First-principles data

r²SCAN run on Nb8SeS3 (space group I4mm) (remark: doubtful: it includes the strain energy of another functional's geometry) finished: excess enthalpy over a mechanical mixture of P4/nmm Nb2Se and P4/nmm Nb2S = 2.598 meV per atom